First-principles data

We ran MACE-MPA-0 (machine-learned potential) on Lu3InS2O4 [P1] and found that its maximum phonon frequency at Γ (simulation cell) is 571.1 cm-1.

We ran WC on Lu₃Te₂SeH₃ [#155] and found that its harmonic mean of the directional hole effective masses is 0.167 m₀.

We ran r2SCAN+D3(BJ) on a (112̄0)-oriented surface of Hf₂ZnC [#166] (t_film = 6.5 Å) and found that its average DOS within approximately ±0.2 eV of the Fermi level is 0.644 states/eV per atom.

We ran PET-OMat-S (machine-learned potential) on Sn substituting for Al (site 1 of 5) in InAl5P4Sb2 [P3m1] (1 in 15) and found that its substitution energy is 1.55 eV.